First-principles data

At the transition-state theory on r2SCAN+rVV10 level, the reaction O-H* + HfCl4 → O-HfCl3* + HCl at a full inhibitor layer of acetic acid (bound by AcOH + OH* → C2H3O2* + H2O; 4.1 per nm²), less one molecule per cell, on a-TiO<sub>2</sub> with a surface OH coverage of 4.1 per nm² (cell footprint 1.46 nm², gas pressure set to 10 Pa) (remark: not checked against measurements; one patch of a glass that a learned potential made; with estimated vibrations) shows a 250 °C desorption rate constant of the gaseous product, as log10(k/s⁻¹) of 13.0 and a log10 of the probability of reaction per gas-surface collision at 250 °C of 0.0.